Computed values

HfNi₃Si₂(11-3) surface (C2/m, No. 12) by r²SCAN (remark: on (11−3), with the saddle 0.70 eV below the gas) → ΔE‡_diss from H₂O(g) (r²SCAN) 0.00 eV
LuZrN₂(10-14) surface (R-3m, No. 166) by r²SCAN (remark: on (10−14), with the saddle 0.66 eV below the gas) → ΔE‡_diss from H₂O(g) (r²SCAN) 0.00 eV
La₃Pt₄In₇(001) surface (C2/m, No. 12) by r²SCAN (remark: on (001), with the saddle 0.84 eV below the gas) → ΔE‡_diss from H₂O(g) (r²SCAN) 0.00 eV
stannite Cu₂ZnGeSe₄(001) surface by r²SCAN (remark: on (001), O next to Cu, H to Se) → ΔE‡_diss from H₂O(g) (r²SCAN) 1.49 eV, r2SCAN transition-state energy for H₂O dissociation 1.49 eV